r²SCAN+rVV10 predicts that the reaction Mo(cht)(CO)3 → Mo(cht)(CO)2* + CO (Mo(cht)(CO)3 = tricarbonyl(cycloheptatriene)molybdenum) on non-crystalline SiO₂ with 4.1 surface OH groups per square nanometer (1.45 nm² of surface per supercell) (remark: one patch of a glass that a learned potential made; the slab has a lower form) has a Bader charge of the reacting O atom at the transition state of -1.48 e, a Bader charge of the reacting Mo atom at the transition state of 1.37 e and a Bader charge of the reacting C atom at the transition state of 1.15 e.